Task: estimate the r²SCAN result for CrKO8Si3 (space group Cm, #8).
Answer: magnetic moment per atom 0.0 μ_B/atom